First-principles data

Ru (P63/mmc), solute W on the (0001) surface, unreconstructed, with the A step (close-packed, with a square microfacet), on the vicinal (01-19) surface with terraces 10.5 Å wide on average, between A and B steps in turn, one W per 8.1 Å of step, with W in place of a top-layer Ru atom in the terrace's middle
functional: DFT-PBEsol
magnetic moment of W: 0.0 μB

solid CaF2 (Fm-3m), etch reaction CaF2(s) + 2 CO(g) → CaF2(CO)2(g)
functional: ωB97M-V//r2SCAN+rVV10
remark: only r2SCAN+rVV10 has a lab check's verdict
overall reaction energy per atom removed: 3.97 eV

the reaction N2H4* → NH2NH* + H* on Mo(110) precovered with 3.6 PF3 per nm², 1.12 nm² cell
functional: harmonic transition-state theory on rev-vdW-DF2
remark: this method missed its lab check on clean surfaces' barriers; the barrier may be too high, as the path starts above the reactants' lowest state
log10 of the forward rate constant in s⁻¹ (200 °C): 5.4
log10 of the forward rate constant in s⁻¹ (300 °C): 6.7
log10 of the forward rate constant in s⁻¹ (400 °C): 7.7
log10 of the backward rate constant in s⁻¹ (300 °C, per site at unit coverages): -2.9

non-crystalline InGaZnO4, Zn atom (bonded to 4 O; 2.96 Å from the defect) at an O vacancy holding one H (charge -1; as H on metal; the missing O was bonded to 2 Ga and 1 Zn; nearest metals Ga at 1.4 Å, Zn at 1.9 Å, Ga at 2.3 Å, Ga at 3.0 Å and Zn at 3.4 Å)
functional: DFT-r2SCAN
remark: not checked against measurements; a learned potential made the glass; it may ionize in a larger cell; metals trap two of the electrons, and in HSE06 such forms are almost never as stable as charge +1; without the cell's charged background, about 0.2 eV higher per unit of positive charge; with the core hole its sign may differ
initial-state Zn 1s binding-energy shift (relative to its element's mean in the defect-free film): -0.10 eV
initial-state Zn 1s binding-energy shift (relative to the same atom without the defect): -0.10 eV